Computed values

Q: What does PBEsol give for rhombohedral scandium nickel aluminum oxide Sc<sub>2</sub>NiAlO<sub>6</sub> (R3)?
A: The formation energy per atom is -2.71 eV atom⁻¹.

Task: estimate the mBJ result for tetragonal YNbO4 (I41/a) (-2% biaxial strain in the (001) plane) (remark: doubtful).
Answer: directionally averaged hole effective mass (harmonic mean) 2.376 m_e

Q: What does rVV10 give for monoclinic C<sub>5</sub>FeSe<sub>5</sub> (C2/c) (ε<sub>biax</sub> = +1% in the (100) plane)?
A: The electron effective mass m* is 3.15 m_e.

Q: What does revTPSS give for cubic HgSnBi<sub>2</sub> intermetallic (Fm-3m) (pressure: 3 GPa)?
A: The calculated VBM–CBM gap is 0.00 eV.

Q: What does HSE12 give for cubic VCu intermetallic (Pm-3m)?
A: The electronic density of states near the Fermi level (within about 0.2 eV) is 0.268 states/eV per atom and the average v<sub>F</sub> is 2.537 10⁵ m/s.

Q: What does r²SCAN give for cubic TiCo intermetallic (Pm-3m) (uniaxially strained by -3.6% along [111], zero transverse strain) (remark: doubtful)?
A: The total magnetic moment per atom is 0.45 Bohr magnetons per atom.

Task: estimate the r²SCAN result for tetragonal CuAl<sub>2</sub>SbSe<sub>2</sub> (I-4m2).
Answer: cell volume per atom 24.1 Å3/atom

Task: estimate the PET-OMat-S (machine-learned potential) result for orthorhombic SnSeTe (I2<sub>1</sub>2<sub>1</sub>2<sub>1</sub>).
Answer: cell volume per atom 38.0 Å3/atom